With PBEsol, we obtain for MnFe3Ni3Co (Amm2) (1 + 1 superlattice) a mean separation ⟨d⟩ between nickel and its 8 closest neighbors of 2.442 angstrom.